Calculated properties

orthorhombic Hf3TiO8 in Pmmm; SevenNet-0 (machine-learned potential); volume 12.2 Å³ per atom
cubic CoFe in Pm-3m; GGA-PBE; net magnetic moment 2.22 μB per atom [measured: saturation moment per atom = 2.5 μB (0 K)]
trigonal MgCdSSe in P3m1, +2.4% isotropic strain within the (10-10) plane; vdW-DF-cx; calculated band gap 1.25 eV
rock-salt ScN in Fm-3m, +1.6% isotropic strain within the (001) plane; DFT-LDA; density of states within about 0.2 eV of the Fermi level 0.029 states/eV per atom